triclinic Hf2NiTlF11 [P-1, No. 2] by PBE+U -> net magnetic moment μ 0.13 μB/atom
hexagonal CuNi2Co [P-6m2, No. 187], on the lattice of RuNi2Cu by PBE (remark: doubtful) -> net magnetic moment μ 0.70 μB/atom
monoclinic VScAs3I3 [Pm, No. 6], +2.4% biaxial strain in the (001) plane by LDA -> net magnetic moment μ 0.27 μB/atom
manganese diiodide, two-dimensional (2D) nanosheet, -1% uniaxial strain along a shortest lattice vector by PBE -> net magnetic moment μ 0.00 μB/atom
cubic monostrontium ruthenate, at 5 GPa by PBE -> net magnetic moment μ 0.31 μB/atom [observed: SrRuO3 (orthorhombic) at ambient pressure: saturation moment per atom 0.28 μB (low temperature)]
MnFeSeTe [Pmm2] by LDA -> net magnetic moment μ 0.88 μB/atom
tetragonal NiCoY2O6 [P4mm, No. 99], on the lattice of Bi2CoNiO6 by PBEsol -> net magnetic moment μ 0.14 μB/atom
tetragonal manganese nickel nitride [P4/mmm, No. 123], +1% uniaxial strain along [110] by r2SCAN -> net magnetic moment μ 1.95 μB/atom